{"compound": "a-InGaZnO4", "system": "O atom (bonded to 3 In and 1 Zn; 2.62 Å from the defect) at interstitial H (charge -1; as H on metal; nearest metals Zn at 1.7 Å, In at 2.1 Å, Zn at 2.9 Å, Ga at 3.0 Å and In at 3.2 Å)", "method": "HSE06 on r2SCAN geometries", "remark": "such values missed their lab check; a learned potential made the glass; usually not the lowest form at this charge; includes a lasting rearrangement of the glass", "quadrupole coupling C_Q of ¹⁷O [MHz]": 2.27}